Computed values

With r2SCAN, we obtain for Sc4Hf3ZrN8 (space group R-3m) an electronic density of states at the Fermi level N(E_F) of 0.23 per eV per atom.

Calculations on Sc4InSe6 (space group Cmcm) with r2SCAN yield an electronic density of states at the Fermi level N(E_F) of 0.28 per eV per atom.

With r2SCAN, we obtain for CuAg3In (space group P-1) an electronic density of states at the Fermi level N(E_F) of 0.26 per eV per atom.

Calculations on PbLaFe2O6 (space group Imm2) with r2SCAN+U yield an electronic density of states at the Fermi level N(E_F) of 0.11 per eV per atom.

With r2SCAN+rVV10, we obtain for AuSnTe (space group P2_13) an electronic density of states at the Fermi level N(E_F) of 0.36 per eV per atom.

Calculations on Fe3CoNi2 (space group Cmmm) with r2SCAN yield an electronic density of states at the Fermi level N(E_F) of 0.70 per eV per atom.

Calculations on V6MoCr (space group Cmmm) with r2SCAN yield an electronic density of states at the Fermi level N(E_F) of 1.16 per eV per atom.

Calculations on Hf2PtGa2 (space group P4/mbm) with r2SCAN yield an electronic density of states at the Fermi level N(E_F) of 0.31 per eV per atom.